DFT results

crystal & space group & functional & alloy formation enthalpy from the I-42m parent compounds AuCuGa2Te4 and AuCuGa2Se4 [meV per atom] \\
\hline
AuCuGa2TeSe3 & Cm & HSE06 hybrid DFT & 10.98 \\